Crystal; System; Theory; Remark; Log10 of the rate constant in cm³ molecule⁻¹ s⁻¹ (100 °C, high-pressure limit); Log10 of the rate constant in cm³ molecule⁻¹ s⁻¹ (200 °C, high-pressure limit); Log10 of the rate constant in cm³ molecule⁻¹ s⁻¹ (300 °C, high-pressure limit); Log10 of the rate constant in cm³ molecule⁻¹ s⁻¹ (400 °C, high-pressure limit)
gas-phase silylation reaction Si(CH3)4 + SiH4 → CH3Si(CH3)2SiH3 + CH4; -; transition-state theory with Eckart tunneling on r2SCAN-D4//ωB97X-D3(BJ); not checked against measurements; -54.8; -45.8; -39.9; -35.7
gas-phase protolysis Ni(CH2CHCH2)Cp + HCOOH → Ni(CH2CHCH2)(HCOO) + CpH; -; transition-state theory with Eckart tunneling on r2SCAN-D4//ωB97X-D3(BJ); "the same calculation in ωB97M-V missed its lab check on rates; part of the path wasn't followed, so the barrier may be higher"; -21.2; -19.8; -18.9; -18.2
homogeneous gas-phase protolytic reaction between Rh(CH2CHCH2)3 and HI producing Rh(CH2CHCH2)2I and CH3CHCH2; -; transition-state theory with Eckart tunneling on PBE0-D3(BJ)//ωB97X-D3(BJ); the same calculation in ωB97M-V missed its lab check on rates; -15.4; -15.1; -14.9; -14.7
gas-phase reaction RuO4 + SiF(OSiH3)3 → RuO3(OSi(OSiH3)3)F; "second reactant: a molecular model of a fluoride; surface modeled: silica"; transition-state theory with Eckart tunneling on ωB97M-V//ωB97X-D3(BJ); "not checked against measurements; a lower saddle may exist"; -34.2; -30.1; -27.4; -25.5